## amorphous SiO₂ film surface with an areal OH density of 4.1/nm², reaction O-H* + AlEt3 → O-AlEt2* + C2H6 (AlEt3 = triethylaluminium) at a full inhibitor layer of (dimethylamino)trimethylsilane (bound by SiMe3(NMe2) + H* → SiC3H9* + C2H7N; 2.8 per nm²), less one molecule per cell,, 1.45 nm² supercell, gas pressure 10 Pa
transition-state theory on ωB97M-V//r2SCAN+rVV10 results
remark: not checked against measurements; one patch of a glass that a learned potential made; the slab has a lower form; with estimated vibrations
log10 of the net rate per site in s⁻¹ at 150 °C, ignoring competing reactions: 2.4
log10 of the net rate per site in s⁻¹ at 250 °C, ignoring competing reactions: 1.5
log10 of the net rate per site in s⁻¹ at 350 °C, ignoring competing reactions: 0.9